When tetragonal Mn-Au-In compound MnAuIn (I4mm, no. 107) is calculated with DFT-PBEsol, the bulk modulus is 92 GPa.
We ran DFT-PBEsol on monoclinic Mn-Fe-Pd-Ni compound MnFePd3Ni3 (C2/m, no. 12) and found that its bulk modulus is 199 GPa.
We ran DFT-r2SCAN on tetragonal Al2Ba2InS8V (P-42m, no. 111) (using the Sr2VInAl2S8 cell parameters) and found that its bulk modulus is 49 GPa.
We ran DFT-r2SCAN on rhombohedral Cd-Cu compound Cd6Cu (R-3, no. 148) and found that its bulk modulus is 53 GPa.